According to HSE06, TlRb2PO4 (Imm2, #44) (on the lattice of K2TlPO4) has a mean distance to the nearest neighbour of 1.943 Å and a mean distance from the Rb site to its 7 nearest neighbours of 2.915 Å.
According to RPA@r²SCAN, Zn2MgBa (R3m, #160) has a formation energy of -0.13 eV/atom.
According to PBEsol, NiBa3O4 (R-3c, #167) (+2% uniaxial strain along [0001], other dimensions held) has a largest spin moment on one atom of 1.246 μB, an energy relative to the unstrained cell of 1.942 meV/atom and a uniaxial stress, positive in tension of 1.969 GPa.
At the HSE06 level, GaNiCo2 (P4/mmm, #123) shows a density of states within about 0.2 eV of the Fermi level of 0.291 states/eV per atom, a spin polarisation near the Fermi level of -7.68 % and a largest spin moment on one atom of 2.182 μB.